Simulation summary

scalar-relativistic r2SCAN predicts that the iron–lanthanum neutral-atom pair in isolation (lowest electronic state found, unrestricted calculation) has a Nα − Nβ at R = 1.3 Å of 1, a Nα − Nβ at R = 1.4 Å of 1, a Nα − Nβ at R = 1.5 Å of 1, a Nα − Nβ at R = 1.6 Å of 1 and a Nα − Nβ at R = 1.8 Å of 1. scalar-relativistic MP2 gives the aluminum–copper neutral-atom pair in isolation (lowest electronic state found, unrestricted calculation) (remark: unlike r2SCAN's) a Nα − Nβ at R = 0.8 Å of 4 and a Nα − Nβ at R = 1.4 Å of 0.00. scalar-relativistic r2SCAN gives the potassium–titanium neutral-atom pair in isolation (lowest electronic state found, unrestricted calculation) a Nα − Nβ at R = 1.8 Å of 3, a Nα − Nβ at R = 2 Å of 3, a Nα − Nβ at R = 2.2 Å of 3, a Nα − Nβ at R = 2.4 Å of 3, a Nα − Nβ at R = 2.6 Å of 3 and a Nα − Nβ at R = 2.8 Å of 3. scalar-relativistic MP2 predicts that the magnesium–potassium neutral-atom pair in isolation (lowest electronic state found, unrestricted calculation) (remark: unlike r2SCAN's) has a Nα − Nβ at R = 0.6 Å of 1.